Formula  Case  Method  Computed band gap [eV]  experiment
bcc quicksilver(001) surface  5.7 Å thick  WC  0.49  bulk Hg (solid): band gap = 0 eV (a metal, no gap)